DFT results

| crystal | system | functional | remark | result |
|---|---|---|---|---|
| gaseous SiCl(CH2CH3)2(CH3) | - | ωB97X-D3(BJ) | - | electric dipole moment 2.25 D |
| gaseous FeTi2(OiPr)9Cl | from the P-1 crystal, 2 f.u. per primitive cell, disorder replaced by an ordered model | rev-vdW-DF2 | - | electric dipole moment 6.16 D; average Fe–Cl bond length 2.201 Å; average Ti–O bond length 1.994 Å; average Fe–O bond length 2.120 Å; mean bridged Fe-Ti distance 2.985 Å; mean bridged Ti-Ti distance 3.075 Å |
| gaseous Fe(C4H6O2)(CO)4 (C4H6O2 has SMILES C=CC(=O)OC) | from the P21/c polymorph, 4 formula units per primitive cell | rev-vdW-DF2 | - | electric dipole moment 1.91 D; average Fe–C bond length 1.897 Å |
| gaseous Sc(CH3NC(CH3)NCH2)Cp2 | - | ωB97X-D3(BJ) | - | electric dipole moment 2.04 D |
| gaseous ZrC10ClH30N3Si2, the monomer of Zr2(hmds)2(NMe2)4Cl2 | from the C2/c polymorph, 2 formula units per primitive cell | rev-vdW-DF2 | - | electric dipole moment 2.82 D |
| gaseous LaH(NMe2)2 | name: bis(dimethylamido)hydridolanthanum | ωB97M-V without VV10//ωB97X-D3(BJ) | - | electric dipole moment 2.50 D |
| gaseous Ru(acac)3 | acac: acetylacetonate | ωB97X-D3(BJ) | - | electric dipole moment 0.90 D |
| gaseous Hf((CH3)3CNH)F3 | - | ωB97X-D3(BJ) | - | electric dipole moment 3.31 D |
| gaseous MoH2(O)2 | - | ωB97X-D3(BJ) | - | electric dipole moment 2.39 D |
| gaseous HfC17H35NO5, the monomer of Hf2(C8H14NO2)2(OiPr)6 (C8H14NO2 has SMILES COCCN=C(C)C=C(C)[O-]) | from the crystal with space group P-1, 1 formula unit per primitive cell, hypothetical packing copied from the Zr analogue | rev-vdW-DF2 | - | electric dipole moment 4.79 D; lowest normal-mode frequency (harmonic) 17 cm⁻¹ |
| gaseous W(NH2)3Br2 | - | ωB97X-D3(BJ) | - | electric dipole moment 1.99 D |
| gaseous MgC20H36N4P2, the monomer of Mg2(C10H18N2P)4 (C10H18N2P has SMILES CC(C)(C)c1n[n-]c(C(C)(C)C)p1) | from the crystal with space group P21/c, 2 formula units per primitive cell, an ordered model of a disordered crystal | rev-vdW-DF2 | - | electric dipole moment 0.03 D |
| gaseous MgCpCl | - | ωB97X-D3(BJ) | - | electric dipole moment 3.10 D |
| gaseous Ru(OH)BrF4 | - | ωB97X-D3(BJ) | spin-contaminated | electric dipole moment 3.58 D |
| gaseous WOCl2I2 | - | ωB97X-D3(BJ) | - | electric dipole moment 0.66 D |
| gaseous RhHClF(CO) | - | ωB97X-D3(BJ) | - | electric dipole moment 1.14 D |
| gaseous La(OEt)3 | name: triethoxolanthanum | ωB97M-V without VV10//ωB97X-D3(BJ) | - | electric dipole moment 2.73 D |
| gaseous RhH2(SiCl3)(CO)3 | - | ωB97X-D3(BJ) | - | electric dipole moment 4.82 D |
| gaseous AsMe2(NHtBu) | name: (tert-butylamino)dimethylarsine | ωB97M-V without VV10//ωB97X-D3(BJ) | - | electric dipole moment 1.06 D |
| gaseous Cr(C14H16)(CO)3 (C14H16 has SMILES C=C(C)CC1=C(C)Cc2ccccc21) | from the P21/c polymorph, 4 formula units per primitive cell | rev-vdW-DF2 | - | electric dipole moment 6.32 D; average Cr–C bond length 2.090 Å |
| gaseous MoO(N(CH3)2)(SiH3O)Cl2 | - | ωB97X-D3(BJ) | - | electric dipole moment 4.72 D |
| gaseous SiClF(CH3)2 | - | ωB97X-D3(BJ) | - | electric dipole moment 2.49 D |
| gaseous Ti(NH2NH)CpCl2 | - | ωB97X-D3(BJ) | - | electric dipole moment 4.86 D |
| gaseous In(C2H5)2(CH3) | - | ωB97X-D3(BJ) | - | electric dipole moment 0.24 D |
| gaseous CH3N(CH3)Si(N(CH3)2)(SiHCl2)N(CH3)CH3 | - | ωB97X-D3(BJ) | - | electric dipole moment 3.30 D |
| gaseous Co(cyclo[C(CH2CH2)CHCHCHCH])(EtCp) | - | ωB97X-D3(BJ) | a species has a lower, rearranged form | electric dipole moment 0.53 D |
| gaseous Zr(CH2tBu)(C5H5)2(Me) (CH2tBu has SMILES CC(C)(C)[CH2-]) | from the crystal with space group Pbca, 8 formula units per primitive cell | rev-vdW-DF2 | - | electric dipole moment 1.46 D; average Zr–C bond length 2.498 Å |
| gaseous WO(CH3)4 | - | ωB97X-D3(BJ) | - | electric dipole moment 2.10 D |
| gaseous AlMe2(iPr-amd) | name: (N,N'-diisopropylacetamidinato)dimethylaluminium | ωB97M-V without VV10//ωB97X-D3(BJ) | - | electric dipole moment 3.96 D |
| gaseous RhH(Me-amd)(SH)(CO)2 | Me-amd: N,N'-dimethylacetamidinate | ωB97X-D3(BJ) | a species has a lower, rearranged form | electric dipole moment 2.60 D |
| gaseous Gd(C2H12B2N)3(thf) (C2H12B2N has SMILES [BH3-][N+]([BH3-])(C)C) | from the crystal with space group Pca21, 8 formula units per primitive cell, an ordered model of a disordered crystal | rev-vdW-DF2 | - | electric dipole moment 4.23 D; average Gd–O bond length 2.490 Å; average Gd–B bond length 2.795 Å |
| gaseous TePhCl | name: chloro(phenyl)tellurium | ωB97M-V without VV10//ωB97X-D3(BJ) | - | electric dipole moment 2.96 D |